Crystal; Symmetry; Case; Functional; Result
Al2Se5; I4/m; -; PBEsol+D3(BJ)-ATM; static dielectric constant 20.2
CuZnHgBTe4; I-4; -; HSE; formation energy -0.19 eV per atom
CuAgB2S2Se2; C2; -1.6% biaxial strain in the (010) plane; PET-OMat-S (machine-learned potential); "energy relative to the unstrained cell 2.995 meV/atom; mean in-plane stress, positive in tension -1.804 GPa"
MgAg2SiSe4; I-42m; -; PET-OMat-S (machine-learned potential); bulk modulus 48 GPa